formula & space group & system & theory & remark & result \\
\hline
Ca2CuRuO6 & P21/c & at 600 K & DFT-r2SCAN & - & median mean free path of heat carriers 11 nm; median group velocity vg of the heat carriers 3.5 km s⁻¹; median τ of heat-carrying phonons 2.4 ps \\
MgHgSeS & R3m & holes & r2SCAN+SOC & The undoped crystal's own electrons and holes change the coefficient by 10 μV/K or more up to 10¹⁸ per cm³ at 900 K, and the second set's often at heavier doping and lower temperature too. Those values hang on the gap, and on giving electrons and holes the same relaxation time. r2SCAN usually makes a gap too narrow. HSE06 gives these bands a gap of 1.12 eV & S (600 K, doping 1e+18 cm⁻³) 590 μV/K; S (600 K, doping 1e+19 cm⁻³) 397 μV/K; S (600 K, doping 1e+20 cm⁻³) 218 μV/K; S (600 K, doping 1e+21 cm⁻³) 91 μV/K \\
Ge2SeS & P21/m & - & r2SCAN+rVV10 & - & rms displacement of Ge along the a axis at 298 K 0.129 Å; rms displacement of Ge along the b axis at 298 K 0.108 Å; u_rms of Ge along c at 298 K 0.123 Å; rms displacement of Se along the a axis at 298 K 0.121 Å; rms displacement of Se along the b axis at 298 K 0.098 Å; u_rms of Se along c at 298 K 0.120 Å \\
antiperovskite Ca₃SnO & - & - & HSE06+SOC & - & thermoelectric power of the undoped crystal at 300 K with density-of-states scattering 122 μV/K; thermoelectric power of the undoped crystal at 600 K with density-of-states scattering 75 μV/K; thermoelectric power of the undoped crystal at 900 K with density-of-states scattering 54 μV/K \\